| Formula | Symmetry | Case | Theory | Remark | Result |
|---|---|---|---|---|---|
| parallel bilayer of H-WTe2 on GaS sliding from AbbA BcB to AbbA CaC stacking | - | registry given bottom first, anions in caps, strained to a shared lattice constant a | optB86b-vdW | not checked against measurements; sensitive to the choice of valence shells | interlayer binding energy (in AbbA CaC stacking) 21.87 meV/Å²; ΔE_slide out of AbbA CaC stacking 22.80 meV per unit cell; sliding barrier per area (out of AbbA CaC stacking) 2.079 meV/Å²; sliding barrier (out of AbbA BcB stacking) 8.68 meV per unit cell; peak interlayer shear stress (out of AbbA CaC stacking) 460 MPa |
| grain boundary diffusion of O in bcc Nb along the Σ3(112)[1-10] symmetric tilt boundary | - | - | r²SCAN | this method missed its lab check | segregation energy referenced to the solute's lowest-energy site in bulk Nb (negative values favor segregation) -0.23 eV |
| AlHBr2* → AlBr2* + H* on the Al-terminated D0₂₃ ZrAl3(110) surface | - | - | rev-vdW-DF2 | - | Al–H distance in the transition state, breaking bond 3.08 Å; transition-state imaginary-mode wavenumber with immobile slab atoms, sign dropped 305 cm⁻¹; transition-state net Bader charge of the adsorbate -1.42 e; zero-point energy correction to the forward activation energy -0.06 eV |
| gas-phase DEA of the β-diketonate compound PtF(acac) to PtF⁻ plus a neutral acetylacetonate radical | - | acac: acetylacetonato | ωB97M-V//ωB97X-D3(BJ) | not checked against measurements | thermodynamic energy threshold E_thr at 0 K 1.55 eV |
| Ru(0001) with a (2×2) O adlayer at quarter-monolayer coverage in hcp hollows | - | band of the antisymmetric C-H stretch of CH3 bonded to N (the higher in wavenumber of 2 such; 9 modes per cell) at the reacting site after the step Ti(NMe2)4 → Ti(NMe2)3* + NMe2*, 1.0 nm² per periodic cell | PBEsol | such values missed their lab check in r2SCAN+rVV10; the product may have lower forms | harmonic band position averaged over modes with intensities as weights 2943 cm⁻¹ |
| (Mg, Si)-codoped w-Al0.67Sc0.33N with Mg on 2.08% and Si on 2.08% of cation sites | - | σ = 0, monodomain, single SQS configuration, Al30Sc16SiMgN48 | HSE06 | the same calculation in r2SCAN+rVV10 missed its lab check | d33 22.3 pm/V; d31 -8.0 pm/V; d15 -2.3 pm/V; d33,f with in-plane substrate clamping, along c 12.09 pm/V |
| a-In–Ga–Zn–O with cation ratio In:Ga:Zn = 4:1:1 | - | In atom (with a share of the trapped electrons; neighbours O at 2.19, 2.22, 2.38 and 2.50 Å; nearest metal Ga at 2.70 Å; 1.72 Å from the defect) at an O vacancy holding one H (charge -1; as H on metal; the missing O was bonded to 2 In, 1 Ga and 1 Zn; nearest metals In at 1.7 Å, Ga at 1.8 Å, Zn at 2.3 Å, In at 2.5 Å and Zn at 3.8 Å) | LAK on r²SCAN geometries | such values missed their lab check, which had only other elements; a learned potential made the glass; metals trap two of the electrons, and in HSE06 such forms are almost never as stable as charge +1 | C_Q(¹¹⁵In) -242 MHz; asymmetry η_Q of the quadrupole coupling tensor 0.47 |
| a-In–Ga–Zn–O with cation ratio In:Ga:Zn = 1:4:1 | - | Ga atom (bonded to 5 O at 1.83 to 2.06 Å), no defects, quench #7 | r²SCAN | such values missed their lab check; a learned potential made the glass; the sign means little, as η is near 1 | C_Q(⁷¹Ga) 10.4 MHz; asymmetry η_Q of the quadrupole coupling tensor 0.93 |
| reaction SiIN(C(CH3)(NCH3))(CH3)* → Me-amd* + SiI* on Sc/Si-terminated ScSi(010) (axes c < a < b) | - | Me-amd: N,N'-dimethylacetamidinate | RPBE//rev-vdW-DF2 | not checked against measurements | energy of reaction with all species adsorbed separately -1.79 eV |
| zinc-blende silicon carbide | - | B–Al complex (B_C–Al_Si), 3C polytype, charge -1, spin 1/2, about C3v symmetry, nucleus: B with 3 Si at 1.91 Å and 1 Al at 2.13 Å, part of the defect and with the most spin | PBEsol on HSE06 geometries | - | ¹¹B Fermi contact term A_iso 18.4 MHz; axial part b of the boron-11 hyperfine tensor (where A∥ = a + 2b) 26.9 MHz; nuclear quadrupole coupling constant of ¹¹B 2.07 MHz; net unpaired spin inside the atomic Voronoi polyhedron 0.413 electrons |
| reaction Al(Me-amd)I* → Al(Me-amd)* + I* on Al/Cu-terminated η2-CuAl(001) (axes b < c < a) | - | Me-amd: N,N'-dimethylacetamidinate | rev-vdW-DF2 | this method missed its lab check; the saddle has no imaginary mode on a rigid slab; the top lies below the separated reactants or products | activation energy from the adsorbed reactant 0.57 eV |
| product complex for the gas-phase protonolysis reaction Ni(CH2CHCH2)2 + CH3SH → Ni(CH2CHCH2)(CH3S) + CH3CHCH2 | - | singlet spin state | r²SCAN-D4//ωB97X-D3(BJ) | not checked against measurements | 298 K enthalpy referenced to the isolated reactants -78.5 kJ/mol |
| gaseous RhF | - | name: rhodium monofluoride | binary-encounter-Bethe (BEB) theory on Hartree-Fock orbitals with an ωB97M-V threshold | not checked against measurements | k_ion (Maxwellian electrons, k_BT = 2 eV) 2.3e-16 m³/s; k_ion (Maxwellian electrons, k_BT = 3 eV) 1.7e-15 m³/s; k_ion (Maxwellian electrons, k_BT = 5 eV) 1e-14 m³/s; k_ion (Maxwellian electrons, k_BT = 10 eV) 4.9e-14 m³/s |
| low-density a-InGaZnO4 model with ρ = 4.75 g·cm⁻³ | - | In atom (bonded to 5 O; 2.05 Å from the defect) at an O vacancy (charge 0; the missing O was bonded to 2 In and 1 Ga; nearest metals Ga at 1.4 Å, In at 2.0 Å, In at 2.0 Å, Ga at 3.1 Å and Zn at 3.1 Å) | r²SCAN | such values missed their lab check, which had only other elements; a learned potential made the glass | C_Q(¹¹⁵In) 206 MHz; asymmetry η_Q of the quadrupole coupling tensor 0.84 |
| F atom transfer from adsorbed SiF2I2 to the Si-terminated Mo5Si3(110) surface, leaving SiFI2* | - | - | RPBE//rev-vdW-DF2 | not checked against measurements | energy of reaction with all species adsorbed separately -0.37 eV |
| clean, dimerized Si0.5Ge0.5(100) with p(2x2) dimer buckling | - | C atom (bonded to 2 O, and to Ge of the surface) of intact adsorbed CO2, at a coverage of 0.82/nm² | HSE06 ΔSCF on r²SCAN+rVV10 geometries | not checked against measurements; one random arrangement of the alloy; less sure, as electrons probably drifted into a level that the hole pulls down | C 1s BE shift from C with 2 bonded O neighbors in CO2 vapor -5.77 eV |
| cubic yttria | Ia-3 | Ca–Al complex (Ca_Y–Al_Y), charge 0, spin 1/2, on the Y site with 6 O at a mean 2.28 Å and the Y site with 6 O at a mean 2.28 Å, about C1 symmetry, nucleus: Y with 6 O at 2.23 to 2.38 Å, 2.28 Å from the atom with the most spin | HSE06 | a lower, rearranged state exists | net unpaired spin inside the atomic Voronoi polyhedron -0.007 electrons; N_s↑ − N_s↓ in the atom's PAW sphere -0.001 electrons; integrated p spin density inside the atomic PAW sphere -0.005 electrons; integrated d spin density inside the atomic PAW sphere -0.009 electrons; f component of the site's PAW-sphere spin magnetisation 0.001 electrons |
| bare m-ZrO2(-111) surface | - | Cl atom (bonded to Al, and to Zr of the surface) of intact adsorbed AlMe2Cl, at a coverage of 0.75/nm² | PBEsol ΔSCF on r²SCAN+rVV10 geometries | its lab check passed, but had no case like this | Cl 2p3/2 binding energy (referenced to the vacuum level of the adsorbate-free surface, calibrated to one measured line) 204.09 eV |
| indium zinc oxide (amorphous, 1 In per 2 Zn) | - | In atom (bonded to 5 O at 2.06 to 2.53 Å), no defects, quench #7 | HSE06 on r²SCAN geometries | such values missed their lab check, which had only other elements; a learned potential made the glass; the sign means little, as η is near 1 | C_Q(¹¹⁵In) -210 MHz |
| bare Au(111) surface | - | ordered monolayer of the phosphonic acid C6H6F9O3P (R-PO(OH)2 → RPO3H* + ½ H2, R = 1H,1H,2H,2H-perfluorohexyl) | BEEF-vdW on rev-vdW-DF2 geometries | not checked against measurements; without the herringbone reconstruction; a small difference, which magnifies errors | incremental reaction energy per added molecule (2.29 → 2.75 nm⁻², negative if exothermic) -0.5 eV; incremental reaction energy per added molecule (2.75 → 3.43 nm⁻², negative if exothermic) -0.4 eV |
| amorphous Al2O3 with 7.2 OH groups/nm² | - | surface O atom (bonded to H and 2 Al; donating an H bond to O; 2.5 Å below the adsorbate-free surface's top heavy atom) beside the adsorbed product of the step O-H* + TiCl4 → O-TiCl3* + HCl, at a coverage of 0.90/nm² | r²SCAN ΔSCF on r²SCAN+rVV10 geometries | its lab check passed, but had no case like this; one small patch, and a learned potential made the glass; the surface is metastable, as it has a lower form; the product may have lower forms | O 1s binding energy (referenced to the vacuum level of the adsorbate-free surface, calibrated to one measured line) 537.69 eV; binding energy offset of the oxygen 1s photoemission peak from the substrate's own peak 1.65 eV; initial-state component of the O 1s binding energy shift with respect to the substrate line 1.20 eV; O 1s XPS shift due to final-state effects, measured from the substrate's own peak 0.45 eV |
| the aqueous oxidation of the Ge-Si bond of GeH(OH)2-SiH3 (a cluster model of SiGe) by H2O2 with F⁻ | - | 3 further explicit waters, etchant at 1 mol/L, its parts already together, multistep oxidation | ωB97M-V/SMD//B3LYP-D4 | this method missed its lab check; ωB97M-V's barriers for Ge and SiGe are far above those from measured etch rates | gas-phase electronic contribution to ΔG‡ at 25 °C 55.5 kJ/mol; implicit solvation term in ΔG‡ (25 °C) 31.4 kJ/mol; ΔZPE‡ at 25 °C -15.7 kJ/mol; thermal enthalpy contribution to the Gibbs free energy of activation at 25 °C -0.6 kJ/mol; entropic contribution (−TΔS‡) to the Gibbs free energy of activation at 25 °C -0.4 kJ/mol |
| dissociation of adsorbed SiHCl3 into adsorbed SiHCl2 and adsorbed Cl on the Si-terminated (011) surface of PtSi (b < a < c setting) precovered with 5.1 F per nm² | - | slab cell with a surface area of 1.58 nm² | harmonic transition-state theory on RPBE//rev-vdW-DF2 | the surface itself rearranges; the layer rearranges into a higher form than its reference, and a lower one may exist | base-10 logarithm of the per-site reverse rate constant in s⁻¹ at 300 °C and unit coverages -2.4 |
| interstitial O near the interface of SiO2 on the polar faces of GaN | - | 0.2 Å into the GaN from interface 1, the Ga face, (0001), of GaN against SiO2, bonded to 2 Ga + 1 N at charge +2, bonded to 3 Ga at charge -2 | HSE06 | one site in one model; this method missed its lab check | isotropic O-17 hyperfine coupling constant of the atom with the largest spin density, charge state -1 -32.7 MHz |
| a-In–Ga–Zn–O with cation ratio In:Ga:Zn = 2:1:2 | - | O atom (bonded to 2 In and 1 Zn; 2.63 Å from the defect) at an O vacancy holding one H (charge +1; as H on metal; the missing O was bonded to 3 In and 1 Zn; nearest metals In at 1.8 Å, Zn at 2.0 Å, In at 2.2 Å, Ga at 3.5 Å and Zn at 3.7 Å) | LAK on r²SCAN geometries | such values missed their lab check; a learned potential made the glass; includes a lasting rearrangement of the glass | ¹⁷O quadrupole coupling constant (C_Q) 5.17 MHz |
| an extra Mo atom in amorphous Hf2Si2O5N2 | - | charge 0, mean over cells' lowest sites | DD-PBE0 on r²SCAN geometries | not checked against measurements; a learned potential made the glass | solution energy relative to an isolated Mo atom -2.06 eV |
| one Se atom on free-standing monolayer 1H-WS2 with one S vacancy in the upper face | - | - | r²SCAN+rVV10 | r2SCAN+rVV10 missed the one such barrier measured; bonds of the sheet break open; the guest pulls one of the sheet's atoms from its place | energy relative to an adatom on the pristine sheet, at the transition state for passing through 4.38 eV |
| Ga on Pd's site in amorphous Pd80Si20 | - | mean over sites | PBEsol on r²SCAN geometries | the same calculation in r2SCAN missed its lab check; a learned potential made the glass; some hops end in hardly any well; only 1 site gave a value; sites were chosen for an easy hop of the host's atom | excess activation energy of vacancy-mediated hopping over Pd's own (hop barrier difference less vacancy binding) 0.15 eV |
| otherwise bare Ge(001)-(2×1) | - | reaction CH3* + H* → CH4(g) (recombinative desorption) at facing atoms of two dimer rows (Ge-CH3 and Sn-H), in-plane supercell area 2.56 nm² | r²SCAN+rVV10 | this method missed its lab check on barriers | activation energy 1.80 eV; barrier for the back reaction of the adsorbed products 1.74 eV |
| indium zinc oxide (amorphous, 1 In per 5 Zn) | - | Zn atom (bonded to 4 O; 3.71 Å from the defect) at interstitial H (charge -1; as H on metal; nearest metals Zn at 1.7 Å, Zn at 1.7 Å, Zn at 1.7 Å, Zn at 3.3 Å and Zn at 3.4 Å) | LAK on r²SCAN geometries | such values missed their lab check; a learned potential made the glass; usually not the lowest form at this charge | ⁶⁷Zn quadrupolar coupling constant C_Q -16.1 MHz |
| individual Y atom on the (111) surface of Pt | - | - | r²SCAN+rVV10 | the program warned about an electronic state | d_min(adatom–Pt) at the lowest-energy adsorption site 2.61 Å; adatom z coordinate at its ground-state site, with the clean surface's topmost atom at z = 0 2.04 Å; QTAIM (Bader) charge at the minimum-energy site 1.68 e; Hirshfeld spin moment (absolute value) of the adsorbed atom at its global-minimum adsorption site 0.00 Bohr magnetons; hcp-hollow energy minus fcc-hollow energy -0.090 eV |
| C5H5N on a pristine ZrN(100) surface | - | undissociated, 0.73 molecules/nm² | rev-vdW-DF2 | the same calculation in r2SCAN+rVV10 missed its lab check | energy of adsorption, negative when adsorption is favorable -1.83 eV |